Simulation summary

* FeCoPtNi (space group I-4m2), (100) surface, 7.3 Å film: PBEsol density of states within about 0.2 eV of the Fermi level 1.067 states/eV per atom, spin polarisation near the Fermi level -57.22 %, largest spin moment on one atom 3.046 μB
* dicobalt boride (Co2B) (space group I4/mcm), rhenium substituting for cobalt, site fraction 1/16: PBEsol lattice constant a 4.946 Å, lattice constant c 4.212 Å, mean distance from the doped site to its 15 nearest neighbours 2.485 Å, change in volume per atom 2.464 %
* ZrTi3Pt4Pd8 intermetallic (space group I4/mmm): HISS calculated band gap 0.00 eV
* SnGe (space group P-1), In substituting for Sn (site 2 of 3), 1 in 12: r2SCAN substitution energy 0.24 eV
* MnPd2Ga, (100) film, about 8 Å thick ({110} on the underlying tetragonal axes), with In for the outermost Ga: r2SCAN magnetic moment 1.16 μB/atom
* KRuTeO6 (space group P312), neutral potassium self-interstitial, cell size N_atoms = 27: r2SCAN+D3(BJ) (remark: not the ground state) net spin moment of the cell 8 μB, largest spin moment on one atom 1.676 μB
* YZrMo4 (space group F-43m), neutral Mo vacancy, 24-atom cell: HSE06 density of states within about 0.4 eV of the Fermi level 0.777 states/eV per atom
* ZrNi2Cu intermetallic (space group I4/mmm), (100) face, 3.8-Å-thick slab: r2SCAN work function 3.85 eV
* niobium molybdenum silicide (NbMoSi) (space group P-62m), (10-10) face, 17.9-Å-thick slab: r2SCAN+SOC surface energy 2.83 J/m2
* indium gallium aluminum nitride (In2GaAl5N8) (space group Cm), neutral nitrogen vacancy (site 7 of 8), cell size N_atoms = 32: r2SCAN calculated widest gap near the Fermi level 1.927 eV, calculated gap between filled and empty levels 0.000 eV
* ZrTaRu (space group I4mm), (100) surface, 11.1 Å film: r2SCAN+SOC density of states within about 0.2 eV of the Fermi level 0.670 states/eV per atom
* cadmium bismuth lead oxide (CdBi2PbO6) (space group R3): vdW-DF2 calculated widest gap near the Fermi level 1.956 eV, calculated gap between filled and empty levels 1.956 eV
* Ti4RuIr7Al4 (space group Amm2), middle pair: HSE06 (remark: doubtful: it includes the strain energy of another functional's geometry) interaction energy of the pair (negative for attraction) 0.028 eV
* AgNCO (space group P2_1/m), selenium substituting for nitrogen, site fraction 1/12: LDA calculated widest gap near the Fermi level 2.266 eV, calculated gap between filled and empty levels 0.178 eV
* rubidium niobium chloride (RbNbCl6) (space group R-3), (11-20) face, 14.1-Å-thick slab: HSE06 calculated smallest direct gap 3.429 eV
* sodium tetrahydroborate (NaBH4) (space group P4_2/nmc), gallium substituting for boron, site fraction 1/8: MACE-MPA-0 (machine-learned potential) substitution energy 1.99 eV
* Mg2Cd4S3Se3 (space group P2/m): HSE03 calculated widest gap near the Fermi level 0.671 eV, calculated gap between filled and empty levels 0.671 eV
* KLaS2 (space group R-3m), (11-20) surface, 8.5 Å film: r2SCAN+D3(BJ)-ATM electron affinity 1.69 eV
* AlNbO4 (space group P2/c), (001) surface, 9.7 Å film: LDA (remark: doubtful: it includes the strain energy of another functional's geometry) surface energy 1.73 J/m2
* RuCu3Al8 intermetallic (space group Pm-3m), lithium substituting for copper, site fraction 1/6: rev-vdW-DF2 (remark: doubtful: it includes the strain energy of another functional's geometry) substitution energy 1.18 eV
* PtAg3 (space group C2/m), (010) surface, 7.1 Å film: EAM (force field) surface energy 1.41 J/m2
* MnFe3Co intermetallic (space group Imm2), (010) face, 7.0-Å-thick slab: r2SCAN density of states within about 0.2 eV of the Fermi level 0.769 states/eV per atom, spin polarisation near the Fermi level -52.81 %
* Ta4AlSi (space group I422), (100) surface, 9.3 Å film: PBEsol density of states within about 0.2 eV of the Fermi level 0.848 states/eV per atom
* HgZn3S3Te (space group P3m1), selenium substituting for sulfur (next to 3 Hg and 1 Zn), site fraction 1/12: r2SCAN+D3(BJ) substitution energy 0.29 eV